DFT results

MgTaRu2 (Fm-3m, no. 225) by r2SCAN → V/N 15.0 Å³ per atom